Calculated properties

According to r2SCAN, rhombohedral VFe6Ge [R-3m] has a mass per unit volume of 7.89 g/cc, a ΔE vs. competing phases of 29 meV per atom, an energy of cohesion of 4.65 eV per atom and an electronic DOS g(E_F) of 0.56 per eV per atom.

According to r2SCAN, monoclinic Ba3CaPd [Cm] has a mass per unit volume of 3.97 g/cc, an energy of cohesion of 2.72 eV per atom and an electronic DOS g(E_F) of 0.69 per eV per atom.

According to r2SCAN+U+rVV10, La2TiO5 [Pnma] has a mass per unit volume of 5.48 g/cc and a ΔE vs. competing phases of 5 meV per atom. Experiment gives it a density of 5500 kg/m³.

At the r2SCAN+rVV10 level, tetragonal SrSn3Te4 [P4/mmm] shows a mass per unit volume of 5.96 g/cc, a ΔE vs. competing phases of 28 meV per atom and an energy of cohesion of 3.49 eV per atom.

At the r2SCAN level, monoclinic LiInGe2O6 [C2/c] shows a mass per unit volume of 4.98 g/cc, a ΔE vs. competing phases of 5 meV per atom and an energy of cohesion of 4.80 eV per atom.

According to r2SCAN+rVV10, monoclinic ZrV2Te4 [C2/m] has a mass per unit volume of 6.41 g/cc, a ΔE vs. competing phases of 35 meV per atom, an energy of cohesion of 4.48 eV per atom and an electronic DOS g(E_F) of 0.13 per eV per atom.

According to r2SCAN+U, Cu2NiO3 [Pmmn] has a mass per unit volume of 6.61 g/cc and a ΔE vs. competing phases of 32 meV per atom.

According to r2SCAN, ScZrN2 [P4/mmm] has a mass per unit volume of 5.83 g/cc, a ΔE vs. competing phases of -7 meV per atom, an energy of cohesion of 6.93 eV per atom and an electronic DOS g(E_F) of 0.21 per eV per atom.